crystal	space group	theory	density of states at the Fermi energy [per eV per atom]
SrNi2B2	Cmcm	r2SCAN	0.34